Simulation summary

wurtzite GaN (P63mc), Be on Ga's site next to Mn on Ga's site, charge -1, spin 2, about Cs symmetry, nucleus: Mn with 4 N at 1.92 to 2.04 Å, part of the defect and with the most spin; DD-PBE0 on HSE06 geometries (remark: not checked against measurements); ⁵⁵Mn NQCC (eQV_zz/h): 74.8 MHz